First-principles data

Calculations on NbTaZnSr<sub>3</sub>O<sub>9</sub> [P3m1] with r2SCAN meta-GGA (remark: doubtful: the cell and its end members may not have kept one structure) yield an energy of mixing from Sr3ZnTa2O9 and Sr3ZnNb2O9 in the P-3m1 structure of -0.274 meV/atom.